r2SCAN+SOC predicts that the (10-11) face of Ba2Au3 [No. 166] (12.2 Å thick film) has an electronic density of states near the Fermi level (within about 0.2 eV) of 0.604 states/eV per atom. LDA predicts that the (110) face of Y2NiIn [No. 123] (7.2 Å thick film) has an electronic density of states near the Fermi level (within about 0.2 eV) of 0.865 states/eV per atom. LDA predicts that a (110) film of PdCuZnAl (t ≈ 11 Å, outermost Al atoms replaced with Sn) has an electronic density of states near the Fermi level (within about 0.2 eV) of 0.298 states/eV per atom. r²SCAN gives Sc2InSe [No. 166] an electronic density of states near the Fermi level (within about 0.2 eV) of 0.531 states/eV per atom and a Fermi velocity averaged over the Fermi surface of 4.054 10⁵ m/s. PBEsol predicts that the (010) face of TiTaNi2Si2 [No. 38] (5.9 Å thick film) has an electronic density of states near the Fermi level (within about 0.2 eV) of 0.951 states/eV per atom. HISS gives the (110) face of Y5Ru4Ni [No. 123] (7.1 Å thick film) an electronic density of states near the Fermi level (within about 0.2 eV) of 0.692 states/eV per atom. r²SCAN gives PtAu [No. 65] an electronic density of states near the Fermi level (within about 0.2 eV) of 0.532 states/eV per atom and a Fermi velocity averaged over the Fermi surface of 7.399 10⁵ m/s. HLE17 predicts that the (100) surface of Mg2Au3Ag4 [C2/m] (8.7 Å film) has an electronic density of states near the Fermi level (within about 0.2 eV) of 0.288 states/eV per atom. r²SCAN predicts that the (010) face of Sc7Rh2Se2 [No. 44] (14.0 Å thick film) has an electronic density of states near the Fermi level (within about 0.2 eV) of 0.870 states/eV per atom. r2SCAN+rVV10 predicts that the (001) surface of CrNi2 [I4/mmm] (21.3 Å film) has an electronic density of states near the Fermi level (within about 0.2 eV) of 1.169 states/eV per atom. r²SCAN predicts that the (11-20) face of TiPdGe [No. 186] (8.4 Å thick film) has an electronic density of states near the Fermi level (within about 0.2 eV) of 0.621 states/eV per atom. HSEsol gives the (100) face of CuHfP2 [No. 129] (10.6 Å thick film) an electronic density of states near the Fermi level (within about 0.2 eV) of 0.288 states/eV per atom. optB86b-vdW gives the (010) face of HfTiNiSi3 [No. 38] (7.4 Å thick film) an electronic density of states near the Fermi level (within about 0.2 eV) of 0.684 states/eV per atom. HSEsol gives the (110) face of Sc4TiIr5 [No. 123] (6.5 Å thick film) an electronic density of states near the Fermi level (within about 0.2 eV) of 0.399 states/eV per atom. TASK gives YFeCrSi2 [No. 119] an electronic density of states near the Fermi level (within about 0.2 eV) of 0.555 states/eV per atom, a spin polarization near the Fermi level of -37.81 % and a maximum site-projected spin moment of 2.497 μB. r²SCAN predicts that the (001) surface of WRh3 [Pmmn] (4.7 Å film) has an electronic density of states near the Fermi level (within about 0.2 eV) of 1.387 states/eV per atom.